Within DFT-r2SCAN, Dion–Jacobson Nb$_2$BiRbO$_7$ is found to have a field gradient Vzz (Rb) of -1.19 ×10²¹ V/m², a field gradient's asymmetry (Rb) of 0.89, a quadrupole coupling size (Rb) of 3.84 MHz, a highest NQR line (Rb) of 2.16 MHz, a field gradient Vzz (Bi) of 37.9 ×10²¹ V/m² and a field gradient's asymmetry (Bi) of 0.84.
Within DFT-r2SCAN, NbYSr$_2$O$_6$ (space group P2$_1$/c) is found to have a field gradient Vzz (Sr) of -4.68 ×10²¹ V/m², a field gradient's asymmetry (Sr) of 0.27, a quadrupole coupling size (Sr) of 34.5 MHz, a highest NQR line (Sr) of 5.71 MHz, a field gradient Vzz (Y) of 1.49 ×10²¹ V/m² and a field gradient's asymmetry (Y) of 0.24.